Simulation summary

Task: estimate the MACE-MPA-0 (machine-learned potential) result for In2Al4PSb5 (Cm) (under biaxial strain of -1.2% in the (001) plane).
Answer: ΔE vs. the undeformed cell 2.871 meV atom⁻¹ and mean in-plane normal stress in the tension-positive convention -1.290 GPa